First-principles data

ωB97M-V//ωB97X-D3(BJ) predicts that the removal of one bromine atom from an isolated CoBr(CO)3 molecule to leave Co(CO)3 (remark: not checked against measurements; a ground state's spin is unsure) has an energy required to break the bond at T = 0 K of 3.04 eV.

PBEsol predicts that wurtzite GaN alloyed with Ca and Zr at 8.33% and 8.33% of the cation sites, respectively ((0001) film at 0% biaxial strain, one quasi-random Ga40Ca4Zr4N48 cell, single domain) (remark: not checked against measurements) has a piezoelectric coefficient e33 of 1.12 C/m2, a piezoelectric coefficient e31 of -0.46 C/m2, a piezoelectric coefficient e15 of -0.31 C/m2 and an effective thin-film piezoelectric coefficient e31,f of -0.88 C/m2.

rev-vdW-DF2//r2SCAN+rVV10 predicts that MoCl5 adsorbed on a full inhibitor layer of trimethoxy(phenyl)silane (bound by SiPh(OMe)3 → SiC8H11O2* + CH3O*; 1.1 per nm²) on clean TiN(100) (1.78 nm² cell) (remark: not checked against measurements; its electronic state is in doubt) has an energy of molecular adsorption, with negative values meaning bound of -6.14 eV.

r2SCAN+rVV10 gives restructured amorphous InGaZnO4 bearing OH groups, of which 0.9 per nm² have been replaced with bromine (1.16 nm² cell) (remark: from a provisional projection; one patch of a glass that a learned potential made) an initial mean ICOHP of intact In–O backbonds, surface In later bonded to 1 added Br of -3.20 eV and a back-bond strength as mean ICOHP after modification, intact In–O bonds of surface In bonded to 1 added Br of -3.13 eV.

r2SCAN+rVV10 predicts that the ligand transfer O* + CCl4 → O-CCl3* + Cl*, which hands Cl to a top In atom (originally bonded to 5 O) on bare bixbyite In2O3(111) (1.78 nm² cell) has a zero-point correction to the activation barrier from the adsorbed state of -0.02 eV, a zero-point contribution to the energy of the transition state above the separated reactants of 0.00 eV and a ZPE correction to the adsorption energy before reaction of 0.02 eV.

HSE06-D3(BJ)//r2SCAN+rVV10 predicts that the reaction O-[C3H9Si]* + MoCl5 → O-MoCl4* + [C3H9Si]Cl at a full inhibitor layer of (dimethylamino)trimethylsilane (bound by SiMe3(NMe2) + H* → SiC3H9* + C2H7N; 2.5 per nm²) on amorphous Si2N2O surface terminated with 1.7 NH2, 3.4 OH and 3.4 NH groups per nm² (1.18 nm² cell) (remark: not checked against measurements; from a constrained structure, not a true saddle; its edge-sharing tetrahedra may be unusually reactive; one patch of a glass that a learned potential made; the slab has a lower form) has a TS energy relative to separated reactants of 1.26 eV.

optB88-vdW//rev-vdW-DF2 predicts that the dissociation step *Mo(C6H6)(CO)2 → *Mo(CO)2 + *C6H6 on the (110) facet of Mo (remark: the same calculation in rev-vdW-DF2 missed its lab check; a much lower path may exist; DFT didn't follow the whole path) has an activation energy (Ea) relative to the adsorbed reactant state of 2.37 eV.

rev-vdW-DF2 with HSE06 band edges predicts that a lithium interstitial (Li_i) in Si2CN4 in Aea2 (with the pure elements as reservoirs) (remark: a lower state may be missing; not checked against measurements) has a formation energy (EF = Eg/2) of -0.95 eV and a q minimizing the formation energy E_f(q) at EF = Eg/2 above the VBM of 1 e.